nickel monosilicide (NiSi) in Pnma, no. 62, La_{Ni} center, element-rich limits at μ_i = μ_i(pure element) or where a vacancy formation energy reaches zero, other compounds neglected
functional: r2SCAN
remark: not checked against measurements
solution energy of La under Ni-rich conditions, relative to bulk La: 4.91 eV
solution energy of La under Si-rich conditions, relative to bulk La: 3.97 eV

trinickel silicide (Ni3Si) in Pm-3m, no. 221, Li_{Si} center, element-rich limits at μ_i = μ_i(pure element) or where a vacancy formation energy reaches zero, other compounds neglected
functional: PBEsol on r2SCAN geometries
remark: not checked against measurements
solution energy of Li under Ni-rich conditions, relative to bulk Li: 0.21 eV
solution energy of Li under Si-rich conditions, relative to bulk Li: 2.32 eV

TiAlN2 in I4_1/amd, no. 141, chlorine trapped by the titanium vacancy, Cl among 6 N, 3 Ti and 1 Al, with one Al atom shifted from its lattice site to one of Ti, including vacancy formation, Cl2 gas as the Cl source, removed Ti referred to pure Ti
functional: PBEsol on rescaled r2SCAN geometries
remark: not checked against measurements
solution energy E_sol excluding zero-point energy: 8.20 eV
energy of dissolution (r2SCAN ZPVE included): 8.25 eV

CaMgSi2O6 in non-crystalline form, one H2O molecule, guest in the most stable position of one cell, its centre 2.38 Å from the nearest atom of the empty glass, nearest guest–host pair H–O at 1.68 Å
functional: rev-vdW-DF2 on r2SCAN+rVV10 geometries
remark: not checked against measurements; a learned potential made the glass; bonds of the glass change; for the intact gas, which may also react with the glass
incorporation energy relative to the isolated gas species (negative if bound): -1.20 eV

hafnium carbide (HfC) in Fm-3m, no. 225, Co_{i} center
functional: r2SCAN
remark: not checked against measurements
heat of solution of Co from bulk cobalt: 5.81 eV

dititanium nitride (Ti2N) in P4_2/mnm, no. 136, Cr_{Ti} center, element-rich limits at μ_i = μ_i(pure element) or where a vacancy formation energy reaches zero, other compounds neglected
functional: optB86b-vdW on r2SCAN geometries
remark: not checked against measurements
solution energy of Cr under Ti-rich conditions, relative to bulk Cr: 1.54 eV
solution energy of Cr under N-rich conditions, relative to bulk Cr: -0.64 eV

rhodium silicide (RhSi) in Pnma, no. 62, Li_{i} center
functional: RPBE on r2SCAN geometries
remark: not checked against measurements
heat of solution of Li from bulk lithium: 0.96 eV

Ta4N5 in I4/m, Fe on Ta's site
functional: optB86b-vdW on r2SCAN geometries
remark: not checked against measurements
Fe impurity formation energy, referenced to bulk Fe and bulk Ta: 2.89 eV

titanium carbide (TiC) in Fm-3m, no. 225, argon trapped by the titanium vacancy, Ar in V_Ti (5 Ti, 9 C nearby), displaced host C, solution energy with vacancy formation, μ_Ar = Ar gas, μ_Ti = elemental Ti
functional: PBEsol on rescaled r2SCAN geometries
remark: not checked against measurements
solution energy E_sol excluding zero-point energy: 10.72 eV
energy of dissolution (r2SCAN ZPVE included): 10.77 eV

palladium silicide (Pd2Si) in P-62m, no. 189, Sb_{Pd} center, most favorable crystallographically distinct site
functional: RPBE on r2SCAN geometries
remark: not checked against measurements
Sb impurity formation energy, referenced to bulk Sb and bulk Pd: 1.73 eV

ditantalum nitride (Ta2N) in P-31m, no. 162, Fe_{Ta} center
functional: PBEsol on r2SCAN geometries
remark: not checked against measurements
Fe impurity formation energy, referenced to bulk Fe and bulk Ta: 2.10 eV

RuTi in Pm-3m, no. 221, oxygen trapped by the titanium vacancy, O with 1 Ru and 4 Ti neighbors, one Ru having left its site to become an antisite on the Ti sublattice, including vacancy formation, O from H2O with H2 as by-product, Ti chemical potential from pure Ti
functional: r2SCAN
remark: not checked against measurements
solution energy E_sol excluding zero-point energy: 3.55 eV
ZPE-corrected solution energy: 3.33 eV

an extra Ni atom in amorphous AlN, charge 0, mean over cells' lowest sites
functional: PBEsol on r2SCAN geometries
remark: not checked against measurements; a learned potential made the glass
heat of solution relative to bulk Ni: 0.76 eV
insertion energy relative to an isolated Ni atom: -4.70 eV

TiTaN2 in I4_1/amd, no. 141, F_{i} center, ground-state site, F source gas: F2
functional: RPBE on rescaled r2SCAN geometries
remark: not checked against measurements; the real crystal is probably full of vacancies, unlike this ideal one
solution energy E_sol excluding zero-point energy: 1.85 eV
energy of dissolution (r2SCAN ZPVE included): 1.90 eV

organosilicate glass (SiCOH) with one methyl group to each Si (modelled as Si22C22O33H66), one Kr atom, at one cell's lowest site, centred 2.14 Å from the nearest atom of the undisturbed glass, closest contact Kr to H 2.91 Å
functional: r2SCAN on r2SCAN+rVV10 geometries
remark: not checked against measurements; the glass is a bond-switching model
incorporation energy relative to the isolated gas species (negative if bound): 0.00 eV

IrO2 in P42/mnm, Sb on Ir's site
functional: optB86b-vdW on r2SCAN geometries
remark: not checked against measurements
Sb impurity formation energy, referenced to bulk Sb and bulk Ir: -1.01 eV

GeSe2 in non-crystalline form, one Xe atom, guest in the most stable position of one cell, its centre 3.56 Å from the nearest atom of the empty glass, nearest guest–host pair Xe–Se at 3.78 Å
functional: r2SCAN on r2SCAN+rVV10 geometries
remark: not checked against measurements; a learned potential made the glass
incorporation energy relative to the isolated gas species (negative if bound): 0.06 eV

niobium trialuminide (NbAl3) in I4/mmm, no. 139, In_{Al} center, lowest of the nonequivalent sites, elemental-reference or zero-vacancy-energy bounds for the rich limits, equilibrium with other compounds disregarded
functional: optB86b-vdW on r2SCAN geometries
remark: not checked against measurements
solution energy of In under Nb-rich conditions, relative to bulk In: 0.40 eV
solution energy of In under Al-rich conditions, relative to bulk In: 0.96 eV